## N located at the Σ5 (001) twist grain boundary of fcc Rh, most stable interstitial site, solute coverage of 1 atom per 0.72 nm²
r²SCAN results
remark: this method missed its lab check
segregation energy from interstitial solution in bulk rhodium (negative when the solute is bound): -1.03 eV

## N at the coincidence interface of Rh(111) with O-terminated α-quartz SiO2(0001), most stable interstitial site, one solute atom per 0.81 nm², matched at 13:4 surface cells, rotated by 13.9°, SiO2 strained by -1.5% and -1.5%
r²SCAN results
remark: not checked against measurements; an idealized interface, with no sites tried inside the SiO2
segregation energy from interstitial solution in bulk rhodium (negative when the solute is bound): -1.10 eV